DFT results

1. Cu1 Pd2 V1 (Fmmm), Mn substituting for vanadium, 1-in-8 replacement: DFT-PBEsol density of electronic states g(E) within roughly 0.4 eV on either side of the Fermi level 0.765 states/eV per atom, spin polarization around the Fermi energy -1.52 %, net μ$_{spin}$ per cell 2.944 Bohr magnetons, max. atomic spin moment m$_s$ 3.812 Bohr magnetons
2. Cu5Zn2Al (I4/mmm), (100) surface, 7.4 Å film: hybrid DFT (HSE06) workfunction 4.29 eV